First-principles data

Al2 Ta3 in P4_132 | r2SCAN | density of states at the Fermi level with spin-orbit coupling: 0.55 per eV per atom | spin-orbit-corrected cohesive energy E_coh: 6.26 eV atom⁻¹
ordered In0.5Al0.5Se in I4/mcm | r2SCAN+rVV10 | absorptive part of the interband relative permittivity at 3 eV: 4.8 | absorptive part of the interband relative permittivity at 5 eV: 11
F6 Mg2 Zn1 in Pnnm | r2SCAN | bulk modulus K: 71 GPa
ScMgNiPd in F-43m | r2SCAN | calculated band gap Eg: 0.00 eV
Zr3Pd2Ga4 in C2/m | r2SCAN | electric field gradient Vzz at Pd: 5.02 ×10²¹ V/m² | η of the EFG at Pd: 0.18 | Pd NQCC (absolute value): 80.1 MHz | highest Pd NQR frequency: 23.9 MHz
TbHg in Pm-3m | r2SCAN | shear modulus μ: 27.9 GPa | Young's modulus: 74.4 GPa | Poisson's coefficient ν: 0.33 | density ρ: 11.7 g/cm3 | bulk modulus: 74.0 GPa | universal anisotropy index (5G_V/GR + KV/KR − 6): 0.61
Ag2 Cl8 Na1 Pt1 in P2/m | r2SCAN+rVV10 | cell volume per atom: 23.2 Å^3/atom
Ca4CuP3 in P63/mmc | r2SCAN | electric field gradient Vzz at Cu: 5.92 ×10²¹ V/m² | η of the EFG at Cu: 0.00 | Cu NQCC (absolute value): 31.5 MHz | highest Cu NQR frequency: 15.7 MHz
NiPtZn2 in P4/mmm | r2SCAN | Ni 3d PDOS at EF (states/eV/Ni atom): 0.46 | Pt 5d PDOS at EF (states/eV/Pt atom): 0.19 | Zn 3d PDOS at EF (states/eV/Zn atom): 0.009
Pd1 Pt6 Zn5 in Immm | r2SCAN | cell volume per atom: 14.3 Å^3/atom
Cd3 Cl3 P1 in P-3m1 | r2SCAN+rVV10 | B/G: 3.15 | longitudinal speed of sound: 3.67 km/s | transverse sound velocity: 1.74 km/s | mean sound velocity vm: 1.95 km/s | Debye temp.: 197 K | minimum phonon thermal conductivity: 0.46 W m-1 K-1
ordered InI0.25Cl0.75 in Cmmm | r2SCAN+rVV10 | formation energy relative to the convex hull: 102 meV/atom | atomization energy per atom: 2.78 eV atom⁻¹ | density ρ: 4.27 g/cm3 | formation energy per atom including spin-orbit coupling: -0.776 eV atom⁻¹
Ca1 Ge2 Pt3 in C2/m | r2SCAN | cell volume per atom: 17.8 Å^3/atom
BaRhAuSb2 in P4/nmm | r2SCAN+rVV10 | ħω_p (intraband, unscreened): 4.62 eV | lowest bare plasma energy over all polarisations: 3.47 eV | energy of the lowest plasmon mode: 12.24 eV | Q_LSP (−ε′/ε″) at 633 nm: 0.13 | solar-weighted absorptance of an optically thick sample: 45 % | light transmittance τv of a 10 nm layer: 40 %
F2 H1 N1 O3 Xe1 in Pnma | r2SCAN+rVV10 | shear modulus μ: 7.2 GPa | Young's modulus: 18.7 GPa | Poisson's coefficient ν: 0.30 | density ρ: 3.46 g/cm3 | bulk modulus: 15.6 GPa | universal anisotropy index (5G_V/GR + KV/KR − 6): 5.0
Ag2 Bi1 Ca1 Sb1 in P4/nmm | r2SCAN+rVV10 | Sb 5s orbital occupancy per atom: 1.7 | DOS-weighted average of E − EF over occupied Sb 5s states: -9.91 eV | Sb 5p orbital occupancy per atom: 4.5 | DOS-weighted average of E − EF over occupied Sb 5p states: -2.96 eV